Task: estimate the G0W0 with the Bethe-Salpeter equation (from r²SCAN) result for rhombohedral CaSiF6 (space group R-3, No. 148).
Answer: theoretical optical gap by G0W0 and the Bethe-Salpeter equation 11.27 eV, energy of the lowest direct exciton by G0W0 and the Bethe-Salpeter equation 11.30 eV and theoretical binding energy of the exciton that the optical gap counts 1.81 eV

Task: estimate the G0W0 with the Bethe-Salpeter equation (from r²SCAN) result for trigonal SrBi2O6 (space group P-31m, No. 162) (remark: estimated for the indirect exciton, with the direct one at 2.85 eV).
Answer: theoretical optical gap by G0W0 and the Bethe-Salpeter equation 2.64 eV
Experiment gives it an optical gap of 2.0 eV (diffuse reflectance).

Task: estimate the G0W0 with the Bethe-Salpeter equation (from r²SCAN) result for monoclinic Li2BeH4 (space group P2_1/c, No. 14).
Answer: theoretical optical gap by G0W0 and the Bethe-Salpeter equation 6.61 eV, energy of the lowest direct exciton by G0W0 and the Bethe-Salpeter equation 6.61 eV and theoretical binding energy of the exciton that the optical gap counts 0.66 eV

Q: What does G0W0 with the Bethe-Salpeter equation (from r²SCAN) give for trigonal NaScP2Se6 (space group P-31c, No. 163)?
A: The theoretical optical gap by G0W0 and the Bethe-Salpeter equation is 3.11 eV, the energy of the lowest direct exciton by G0W0 and the Bethe-Salpeter equation is 3.12 eV and the theoretical binding energy of the exciton that the optical gap counts is 0.48 eV.

Task: estimate the G0W0 with the Bethe-Salpeter equation (from r²SCAN) result for Li6ZrWO8 (space group P2).
Answer: theoretical optical gap by G0W0 and the Bethe-Salpeter equation 4.52 eV and theoretical binding energy of the exciton that the optical gap counts 1.23 eV

Q: What does G0W0 with the Wannier-Mott model (from r²SCAN) give for monoclinic BiAlO3 (space group Cm, No. 8) (remark: estimated for the indirect exciton, with the direct one at 3.99 eV, and with the binding by the Wannier-Mott model)?
A: The theoretical optical gap by G0W0 and the Bethe-Salpeter equation is 3.43 eV.

Task: estimate the G0W0 with the Bethe-Salpeter equation (from r²SCAN) result for rhombohedral MgSnF6 (space group R-3, No. 148).
Answer: theoretical optical gap by G0W0 and the Bethe-Salpeter equation 8.31 eV, energy of the lowest direct exciton by G0W0 and the Bethe-Salpeter equation 8.31 eV and theoretical binding energy of the exciton that the optical gap counts 2.24 eV

Task: estimate the G0W0 with the Bethe-Salpeter equation (from r²SCAN) result for orthorhombic BaB2O4 (space group Pnnm, No. 58).
Answer: theoretical optical gap by G0W0 and the Bethe-Salpeter equation 6.76 eV, energy of the lowest direct exciton by G0W0 and the Bethe-Salpeter equation 6.82 eV and theoretical binding energy of the exciton that the optical gap counts 1.09 eV
Measurements on BaB2O4 (R3c) find a band gap of 6.2 eV (direct).